First-principles data

At the DFT-PBEsol level, a neutral O vacancy (next to 2 Ta) in Ba3NiTa2O9 (space group P-3m1) (30-atom cell) (remark: doubtful: the moment doesn't fit the electron count, so bands are partly filled on this k-mesh) shows a total spin moment m_s of the cell of 3.444 Bohr magnetons and a largest local spin magnetic moment μ_spin of 1.422 Bohr magnetons.
According to WC, Ge substituting for As in CuAu-ordered GaAlAs2 (space group P-4m2) (1 in 16) has a theoretical maximum gap around the Fermi energy of 0.743 eV and a theoretical E_gap (HOMO-LUMO) of 0.000 eV.
According to DFT (LDA), TiTa₃Mo₄ (space group Cmm2) has a N(E) within ~0.4 eV of E_F of 0.873 states/eV per atom.
At the DFT-PBEsol level, the (0001) surface of Co3Si (space group P63/mmc) (3.9 Å film) shows a mean nearest-neighbor separation of 2.395 Å, a height difference between the highest and lowest nuclei in the film of 2.084 Å and a shortest interatomic distance of 2.376 Å.
At the r²SCAN+D3(BJ) level, a (101̄0)-oriented 4H-Ge surface (3.5 Å film, hydrogen-capped) (remark: doubtful: it includes the strain energy of another functional's geometry) shows a surface energy referenced to the bulk and molecular H₂ of 0.348 J/m2.
At the vdW-DF-cx level, a neutral missing Ge atom (v_Ge) in GeSb₂Se₄ (space group R3m) (28-atom cell) shows a theoretical maximum gap around the Fermi energy of 0.292 eV and a theoretical E_gap (HOMO-LUMO) of 0.000 eV.
According to MACE-MPA-0+D3(BJ) (machine-learned potential), a neutral missing Sc atom (v_Sc) in ordered Sc₀.₅Al₀.₅N (space group R3̄m) (under +2% of biaxial strain in the (0001) plane ({111} on the underlying cubic axes), 32-atom cell, from the pure elements) has a defect formation enthalpy ΔH_f of 8.18 eV.
According to DFT-PBE, a (112̄0)-oriented NiAs₂O₆ surface (space group P3̄1m) (9.7 Å film) has an ionization potential (IP) of 6.94 eV.